{"formula": "α-cristobalite SiO2(101) with 4.9 single silanols per nm²", "case": "reaction O-Hf(NEtMe)(OH)2* + H2O → O-Hf(OH)3* + HNEtMe (co-reactant's ligand exchange; following O-H* + Hf(NEtMe)4 → O-Hf(NEtMe)3* + HNEtMe and then O-Hf(NEtMe)3* + H2O → O-Hf(NEtMe)2(OH)* + HNEtMe and then O-Hf(NEtMe)2(OH)* + H2O → O-Hf(NEtMe)(OH)2* + HNEtMe; the grafted Hf is bonded to one O and one OH of the surface), 1.63 nm² cell", "xc": "RPBE//r2SCAN+rVV10", "remark": "not checked against measurements", "adsorption energy prior to reaction, negative for binding [eV]": -0.09, "overall reaction energy, from separated reactants to separated products [eV]": -0.74, "reaction energy to the adsorbed product state, referenced to the separated reactants, before desorption [eV]": -0.77, "ΔE_des of the gaseous product [eV]": 0.03}